* C4H6FN3Zn (I-42d, no. 122): r2SCAN+rVV10 shifted to the HSE06 gap RI at 589 nm (polarization ⊥ c) 1.65, refractive index along the c axis at 589 nm 1.67
* Ba2InSi (Amm2, no. 38): r²SCAN bulk modulus 26 GPa
* LaMg5Ir2 (Immm, no. 71): r²SCAN N(EF) 0.39 per eV per atom
* Ba2GeTe2Se2 (P2_1/m, no. 11): r2SCAN+rVV10 energy separation between the two highest valence bands 0.35 eV
* AgAsO2 (C2, no. 5): r²SCAN volume per atom 16.7 Å³ per atom
* DyHIBr (R3m, no. 160): r2SCAN+rVV10 minimum dysprosium–hydrogen bond distance d_min 2.25 Å, minimum dysprosium–bromine bond distance d_min 2.92 Å, minimum hydrogen–iodine bond distance d_min 3.08 Å
* HfTi4Zn (P4/mmm, no. 123): r²SCAN magnetization M 0.00 μB/atom
* Li2USnTe4 (P2/m): r2SCAN+rVV10 max. atomic-sphere spin moment ms 2.21 μ_B
* Ba2Ac2S5 (Cmce): r2SCAN+rVV10 volume per atom 28.6 Å³ per atom
* Ca2Mg3Ag (P6_3/mmc, no. 194): r²SCAN elastic tensor component C11 60.3 GPa, elastic tensor component C12 24.0 GPa, elastic tensor component C13 23.2 GPa, elastic tensor component C33 64.2 GPa, elastic tensor component C44 17.8 GPa
* C9H14Br2O2 (P-1): HSE06 calculated direct gap Eg^dir 6.02 eV, bandgap calculated with spin–orbit coupling (SOC) 6.01 eV
* ordered PbTe0.75S0.25 (P4/mmm, no. 123): r2SCAN+rVV10 CBM effective mass 0.20 mₑ
* CsKTe5 (Cm): r2SCAN+rVV10 Bader partial charge averaged over Cs sites 0.75 e, Bader partial charge averaged over K sites 0.83 e, Bader partial charge averaged over Te sites -0.31 e
* Ba3Pd3Zn (C2/m, no. 12): r²SCAN volume per atom 28.2 Å³ per atom
* Pd7Cu2Au3 (Fmmm, no. 69): r²SCAN bandgap calculated with spin–orbit coupling (SOC) 0.00 eV
* LiLa2Rh4P3 (P-4m2): r²SCAN absorptive part ε2 of the interband dielectric function averaged from 800 to 2500 nm 29
* Y2Pd6Si (R-3m, no. 166): r²SCAN N(EF) 0.31 per eV per atom
* KCdBr2Cl (P2_1/m, no. 11): r2SCAN+rVV10 E_above_hull 40 meV per atom, cohesive energy 2.84 eV/atom, ρ 3.88 g/cm³
* Ac2CdTcO6 (C2/m, no. 12): r²SCAN volume per atom 14.3 Å³ per atom
* HoGa3 (P63/mmc): r²SCAN imaginary part of the interband dielectric function at 3 eV 15, imaginary part of the interband dielectric function at 5 eV 7.2
* HfPd5Sn (P4/mmm, no. 123): r²SCAN Bader partial charge averaged over Hf sites 1.86 e, Bader partial charge averaged over Pd sites -0.51 e, Bader partial charge averaged over Sn sites 0.66 e
* Sc3Zn4Sn2 (C2/m, no. 12): r²SCAN Zn–Zn nearest-neighbor distance 2.42 Å, minimum zinc–tin bond distance d_min 2.64 Å, minimum scandium–zinc bond distance d_min 2.89 Å
* Rb4HI3 (P2/c): r2SCAN+rVV10 average Bader volume of Rb 31.9 Å³, average Bader volume of H 30.9 Å³, average Bader volume of I 62.8 Å³
* MnPd5Al (P4/mmm, no. 123): r²SCAN unscreened plasma frequency 3.83 eV, r.m.s. Fermi speed 4.75 ×10⁵ m/s, λ × ρ0 18.3 ×10⁻¹⁶ Ω m², lowest free-carrier plasma energy 3.66 eV, largest principal value of ωp 3.92 eV, ρλ product along the best axis 17.7 ×10⁻¹⁶ Ω m²